DFT results

HSE06+D3(BJ) predicts that NbSeS (space group R3m) (1 + 1 superlattice) has a bulk elastic modulus of 62 GPa.